Computed values

We ran PBEsol on r2SCAN geometries on dissolved Cr in TaSi2 (P6222) (rich limits set by the pure elements or spontaneous vacancies, ignoring other compounds) (remark: not checked against measurements; this route is in doubt) and found that its activation energy for interstitial diffusion at equilibrium under Ta-rich conditions, referenced to the most stable site is 3.78 eV and its activation energy for interstitial diffusion at equilibrium under Si-rich conditions, referenced to the most stable site is 5.53 eV. We ran r2SCAN on diffusion of the interstitial H along the Σ3 (112)[1-10] symmetric tilt grain boundary in fluorite CoSi2 (remark: not checked against measurements) and found that its [1-10] migration barrier is 0.34 eV, its [11-1] migration barrier is 0.75 eV, its minimum migration barrier over directions, relative to the bulk value is 0.13 eV and its migration barrier in the easiest direction minus the bulk's, plus the segregation energy is -0.33 eV.